Calculated properties

Task: estimate the HSE06 on r2SCAN geometries result for a Zn atom (bonded to 4 O; 3.97 Å from the defect) at interstitial H (charge -1; as a hydroxyl; nearest metals Ga at 2.3 Å, Zn at 2.4 Å, Zn at 2.7 Å, Ga at 2.8 Å and In at 2.9 Å) in a-InGaZnO4 (low density, 5.53 g/cc) (remark: such values missed their lab check; a learned potential made the glass; metals trap two of the electrons, and in HSE06 such forms are almost never as stable as charge +1).
Answer: quadrupole coupling C_Q of ⁶⁷Zn 18.5 MHz

Task: estimate the LAK on r2SCAN geometries result for a Zn atom (bonded to 4 O; 2.35 Å from the defect) at interstitial H (charge -1; as a hydroxyl; nearest metals Zn at 2.4 Å, Zn at 2.4 Å, Zn at 2.6 Å, Zn at 2.7 Å and In at 2.7 Å) in amorphous 1:3:6 indium-gallium-zinc oxide (remark: such values missed their lab check; a learned potential made the glass; it may ionize in a larger cell; metals trap two of the electrons, and in HSE06 such forms are almost never as stable as charge +1).
Answer: quadrupole coupling C_Q of ⁶⁷Zn 10.6 MHz

Q: What does LAK on r2SCAN geometries give for a Zn atom (bonded to 5 O; 3.85 Å from the defect) at an O vacancy holding one H (charge +1; as H on metal; the missing O was bonded to 1 In and 3 Zn; nearest metals Zn at 1.9 Å, In at 1.9 Å, Zn at 2.1 Å, Zn at 2.6 Å and Zn at 3.3 Å) in amorphous In-Zn mixed oxide with a molar In-to-Zn ratio of 1:1 (remark: such values missed their lab check; a learned potential made the glass)?
A: The quadrupole coupling C_Q of ⁶⁷Zn is -18.6 MHz.

Q: What does LAK on r2SCAN geometries give for a Zn atom (bonded to 4 O; to 5 O without the defect; 2.54 Å from the defect) at interstitial H (charge -1; as H on metal; nearest metals Ga at 1.5 Å, In at 2.3 Å, Zn at 2.5 Å, Zn at 2.5 Å and Zn at 3.1 Å) in amorphous In-Ga-Zn oxide (In:Ga:Zn = 1:1:4) (remark: such values missed their lab check; a learned potential made the glass; usually not the lowest form at this charge; includes a lasting rearrangement of the glass)?
A: The quadrupole coupling C_Q of ⁶⁷Zn is 36.6 MHz.

Task: estimate the r2SCAN result for a Zn atom (bonded to 4 O; 3.16 Å from the defect) at interstitial H (charge -1; as H on metal; nearest metals Zn at 1.6 Å, Zn at 2.7 Å, Zn at 2.8 Å, Zn at 3.0 Å and Zn at 3.2 Å) in amorphous Ga-Zn mixed oxide with a molar Ga-to-Zn ratio of 1:5 (remark: such values missed their lab check; a learned potential made the glass; usually not the lowest form at this charge; includes a lasting rearrangement of the glass).
Answer: quadrupole coupling C_Q of ⁶⁷Zn -20.9 MHz and field-gradient asymmetry η 0.30

Task: estimate the HSE06 on r2SCAN geometries result for a Zn atom (with a share of the trapped electrons; neighbours O at 1.92, 1.94 and 1.98 Å; nearest metal Zn at 2.69 Å; 2.18 Å from the defect) at an O vacancy (charge 0; the missing O was bonded to 3 In and 2 Zn; nearest metals In at 1.5 Å, Zn at 2.2 Å, Zn at 2.3 Å, In at 2.6 Å and In at 2.6 Å) in amorphous In-Zn oxide (In:Zn = 1:5) (remark: such values missed their lab check; a learned potential made the glass; the sign means little, as η is near 1).
Answer: quadrupole coupling C_Q of ⁶⁷Zn 16.7 MHz and field-gradient asymmetry η 0.94

Task: estimate the HSE06 on r2SCAN geometries result for a Zn atom (bonded to 4 O; 3.08 Å from the defect) at an O vacancy holding one H (charge +1; as H on metal; the missing O was bonded to 1 In and 3 Zn; nearest metals Zn at 1.9 Å, Zn at 2.0 Å, In at 2.3 Å, Zn at 2.4 Å and Zn at 3.1 Å) in amorphous In-Zn oxide (In:Zn = 1:3) (remark: such values missed their lab check; a learned potential made the glass).
Answer: quadrupole coupling C_Q of ⁶⁷Zn 11.9 MHz